We ran MACE-MPA-0 (machine-learned potential) on iridium substituting for cadmium in cadmium diarsenide [No. 98] (site fraction 1/8) and found that its substitution energy is 1.09 eV.
When a neutral yttrium monovacancy in Y2Ir3PtSi4 [No. 115] (supercell of 30 atoms) is calculated with r²SCAN, the mean outward relaxation of the nearest neighbours around the defect is -0.017 angstrom and the largest displacement of a host atom is 0.081 angstrom.
When a WPtCu(100) slab [No. 129] (6.9 Å thin film) is calculated with r²SCAN+rVV10, the vacuum work function is 4.77 eV.
When Zn substituting for Al (6-fold site) in a sheet of Al2S3 (1 in 8) is calculated with EV93, the total spin magnetic moment of the cell is 1 μ_B and the maximum site-projected spin moment is 0.195 μ_B.